Task: estimate the r2SCAN+rVV10 result for the reaction NH2* + H2S → SH* + NH3 (surface group's replacement) on amorphous Si2N2O with 1.7 NH2, 3.4 OH and 3.4 NH per nm² (in-plane supercell area of 1.18 nm²) (remark: one patch of a glass that a learned potential made).
Answer: TS bond length of the new H-N bond 1.04 angstrom, TS bond length of the new Si-S bond 3.04 angstrom, saddle-point distance R(S···H) of the bond broken in the reaction 2.34 angstrom and saddle-point distance R(Si···N) of the bond broken in the reaction 1.84 angstrom

Task: estimate the r2SCAN+rVV10 result for the reaction O-H* + Ta(NtBu)(NMe2)3 → O-Ta(NtBu)(NMe2)2* + HNMe2 (first ligand exchange) on hydroxylated α-cristobalite SiO₂(101) (single silanols, 4.9 OH/nm²) (in-plane supercell area of 1.63 nm²).
Answer: TS bond length of the new H-N bond 1.31 angstrom, TS bond length of the new Ta-O bond 3.59 angstrom, saddle-point distance R(O···H) of the bond broken in the reaction 1.19 angstrom, saddle-point distance R(Ta···N) of the bond broken in the reaction 2.09 angstrom and lower bound on the imaginary frequency of the transition state 500 1/cm